Simulation summary

Within r²SCAN ΔSCF on r²SCAN+rVV10 geometries, a C atom (in C6H16N, which has no bond to the surface; bonded to 3 H and C; one of 3 alike) of reacted NEt3 (turned into C6H16N (with H from the slab, with no bond to the surface)) on hydroxylated anatase TiO2(001) at a terminal OH coverage of 4.7 nm⁻² (adsorbate coverage of 0.78 per nm²) (remark: not checked against measurements; the real surface's full reconstruction is left out; other products may be lower) is found to have a core-level C 1s binding-energy shift (relative to C bonded to 3 H and C in gaseous NEt3) of 0.88 eV, an initial-state part of the C 1s shift (relative to C bonded to 3 H and C in gaseous NEt3) of 1.78 eV and a final-state (screening) part of the C 1s shift (relative to C bonded to 3 H and C in gaseous NEt3) of -0.90 eV.
The recoil ejection of O from the surface of fluorinated m-ZrO2 (001) bearing 7.5 bridge-bonded F per nm² (single recoil event of 12.27 eV, O knocked outward at 0° to the surface normal, starting 1.75 Å below the highest atom, 3 O-Zr bonds to the substrate, 1.07 nm² supercell at 0 K) was studied in r²SCAN molecular dynamics, where its atomic-sphere-projected spin magnetic moment of the oxygen at 43.21 fs into the trajectory equals 1.14 μ_B, its atomic-sphere-projected spin magnetic moment of the oxygen at 55.35 fs into the trajectory equals 1.27 μ_B, its atomic-sphere-projected spin magnetic moment of the oxygen at 67.43 fs into the trajectory equals 1.35 μ_B and its atomic-sphere-projected spin magnetic moment of the oxygen at 84.11 fs into the trajectory equals 1.39 μ_B.